r2SCAN+rVV10 gives HfO2 (Pca2₁) doped with Ti at 3.12% of the cation sublattice (fully relaxed, one Hf31TiO64 special quasirandom structure (SQS), single-domain, x_1 along the long axis and x_3 along P, with P referenced to fluorite) a clamped-ion piezoelectric constant e33 of 0.63 C/m², an internal-strain part of the piezoelectric constant e33 of -2.10 C/m² and a clamped-ion elastic constant C33 of 455 GPa.
r2SCAN on r2SCAN+rVV10 geometries predicts that intact adsorbed benzotriazole on bare TiN(100) surface (areal coverage of 0.86 per square nanometer) has a work function with the adsorbate of 2.50 eV.
HISS gives the chlorine-on-oxygen substitutional defect in InGaZnO4 (amorphous, 270 K/ps cooling) (O site originally coordinated by Ga (1.84 Å), two Zn (2.05 and 2.18 Å) and In (2.14 Å)) (remark: a learned potential made the glass; not checked against measurements; one site in one model) a transition level below conduction band (+1/-1) of -0.10 eV.
r2SCAN+rVV10 predicts that Hf0.5Zr0.5O2 in the monoclinic P21/c structure, cation sublattice 12.5% occupied by P and 3.12% vacant to compensate the dopant charge (relaxed lattice parameters and positions (zero stress), one Zr14Hf13P4O64 SQS, no configurational averaging) (remark: not checked against measurements) has a mean optical permittivity of 4.46.
DFT-r2SCAN predicts that the point defect W(i) in cubic gallium arsenide has a Bader charge of the W atom (defect charge +2) of 0.67 e, a Bader charge of the W atom (defect charge +1) of 0.53 e and a Bader charge of the W atom (defect charge 0) of 0.38 e.
r2SCAN+rVV10 predicts that a surface O atom (bonded to H and Al, and to Sn of the adsorbate; donating 2 H bonds to O; 0.4 Å above the adsorbate-free surface's top heavy atom) beside intact adsorbed SnBr4 on (0001)-oriented α-Al2O3 with its surface hydroxylated to 15.3 bridging OH per nm² (areal coverage of 0.73 per square nanometer) (remark: a bond of the surface opens) has a bond length O-H of 1.00 Å, a bond length O-Al of 1.98 Å, a bond length O-Sn (to the adsorbate) of 2.08 Å and a shortest hydrogen-bond length from H to its acceptor (donated to O) of 1.82 Å.
ωB97M-V//ωB97X-D3(BJ) predicts that the HfO + H⁻ channel of DEA to gaseous Hf(O)H (remark: not checked against measurements) has a thermochemical threshold energy at 0 K of 1.40 eV.
HSE06 + transition-state theory with a kT/h prefactor gives a regular Al-O bond near the interface of Al2O3 on Ga-terminated GaAs(001) (1.2 Å into the amorphous Al2O3 from interface 1, the upper cation-terminated (001) face of GaAs against Al2O3, total charge 0, reaction: Al-O + HF → Al-F + H-O) (remark: one path at one site in one model; the bonds that change differ from those named; may include a change elsewhere in the stack; not checked against measurements) a log10 of the zero-point-corrected reverse rate per second (at 125 °C) of -6.3 and a log10 of the zero-point-corrected reverse rate per second (at 400 °C) of 1.8.
rev-vdW-DF2 predicts that an ordered monolayer of the phosphonic acid C11H25O3P (R-PO(OH)2 → RPO3H* + H*, R = undecyl, H* on a surface anion) on clean monoclinic HfO2(001) (surface density 3.79 molecules per nm², 1 in each cell) (remark: includes a rearrangement of the surface) has a number of gauche bonds in the tails of 0 per cell, a mean number of bonds to the surface of 3 per molecule and a mean bond length from the molecule's O to the surface's Hf of 2.28 Å.
rev-vdW-DF2 predicts that BHN(C(CH3)(NCH(CH3)2))(CH(CH3)2)(ads) on Co(0001) has a longest C-C bond length within the adsorbate of 1.53 Å.
HSE06 ΔSCF on r2SCAN+rVV10 geometries gives a surface O atom (bonded to H and 2 Zn; donating an H bond to O; 0.2 Å above the adsorbate-free surface's top heavy atom; one of 2 alike) beside the adsorbed product of the step OH* + MeSO3H → O3SMe* + H2O on hydroxylated wz-ZnO(0001) (5.6 μ-OH nm⁻²) (areal coverage of 0.92 per square nanometer) (remark: its lab check passed, but had no case like this; the slab has an unscreened polarization field; the slab's own field lowers the top's lines by roughly 0.2 eV against the substrate's; the product may have lower forms) a core-level O 1s binding energy (from the vacuum level of the adsorbate-free surface, calibrated to one measured line) of 533.76 eV and a core-level O 1s binding-energy shift (relative to the substrate's own line) of 0.65 eV.
DD-PBE0 on HSE06 geometries predicts that the V(N)–B(Si) pair in Si2N2O (disilicon dinitride oxide) (Cmc21) (charge -1, spin 1/2, about C1 symmetry, nucleus: Si with 1 O at 1.68 Å, 2 N at 1.81 to 1.83 Å and 1 Si at 2.48 Å, 2.92 Å from the atom with the most spin) (remark: this charge is never the stable one) has a net spin on the atom (in its Voronoi cell) of 0.239 electrons.
rev-vdW-DF2//r2SCAN+rVV10 gives ZrCl4/Si(111):CH3, with each top-layer Si bonded to a single CH3 (molecular adsorbate, areal density 0.87 nm⁻²) (remark: not checked against measurements) an adsorption energy (negative if bound) of -0.34 eV.
ωB97M-V//ωB97X-D3(BJ) gives gaseous Si(nPr)⁻ (triplet, anion of: propylsilicon) (remark: the singlet is spin-contaminated, so the true gap is probably about twice this) an electronic energy of the singlet relative to the triplet of 0.24 eV.
DFT-r2SCAN predicts that the point defect Si(Al) in zinc-blende aluminum phosphide has a unpaired electrons (charge +1) of 0.0 and a unpaired electrons (charge 0) of 1.
LAK gives LiMgPdSn (F-43m) (r2SCAN-relaxed structure) a product ρλ of resistivity and mean free path (constant mean free path) of 12.1 ×10⁻¹⁶ Ω m².